MgAlF5·2H2O in No. 74 by r²SCAN+rVV10 -> ΔEf -2.6 eV/atom
CdI4V in No. 8 by r²SCAN+rVV10 -> ΔEf -0.7 eV/atom
ClSbSe in No. 166 by optB86b-vdW -> ΔEf -0.6 eV/atom
BPd3 in No. 62 by DFT (PBE) -> ΔEf -0.3 eV/atom
BaLi2O2 in No. 62 by DFT (r2SCAN) -> ΔEf -2.2 eV/atom
F5GeSc in No. 40 by r²SCAN+rVV10 -> ΔEf -3.4 eV/atom
low-temperature orthorhombic sodium cyanide in No. 59 by DFT (PBE) -> ΔEf -0.2 eV/atom [lab value: NaCN (Fm-3m): formation enthalpy -22.47 kcal/mol (298 K)]
NaRuO2 in R-3m by r²SCAN+rVV10 -> ΔEf -1.3 eV/atom
KPrS2 in No. 166 by HSEsol -> ΔEf -2.0 eV/atom
Al2CaO6Si in No. 2 by DFT (r2SCAN) -> ΔEf -3.3 eV/atom [lab value: Al2CaO6Si (Ca-Tschermak clinopyroxene, C2/c): formation enthalpy -3306 kJ/mol (298 K)]
magnesium sulfide in No. 223 by DFT (r2SCAN) -> ΔEf -1.6 eV/atom [lab value: MgS (Fm-3m): formation enthalpy -347 kJ/mol (298 K)]
LiNSn in No. 186 by rev-vdW-DF2 -> ΔEf -0.3 eV/atom